DFT results

Q: What does GGA-PBEsol give for TiIrRhIn in I-4m2?
A: The Debye temperature derived from elastic moduli is 363.1 K.

Task: estimate the r2SCAN+D3(BJ) result for CNH6F in R3m (+1% equibiaxial strain in (0001)).
Answer: volume 8.2 Å³/atom